- monoclinic Cu2Ag2In intermetallic (Cm, #8): PET-OMAD-S (machine-learned potential) (remark: doubtful: it relaxed to a cell whose proportions differ from the given one's by over 8%) K0 112 GPa
- hexagonal tungsten ruthenium silicide (WRuSi2) (P-6m2, #187): PET-OMAD-S (machine-learned potential) K0 222 GPa